Au₃Y₃SeS₅ in R3, #146
functional: HSE
remark: doubtful: it includes the strain energy of another functional's geometry
formation energy referenced to the P3m1 phases of AuYS₂ and AuYSe₂: -16.97 meV per atom